PBE0-D3(BJ)/SMD//B3LYP-D4 run on Si-Sn bond breaking by HF2⁻(aq) in SiGeSn modeled as a SiH3-SnH3 cluster, extra explicit waters: 3, etchant: 1 M, mechanism: associative (remark: this method missed its lab check) finished: Gibbs energy of the product complex relative to the separated reactants (25 °C) = -30.7 kJ/mol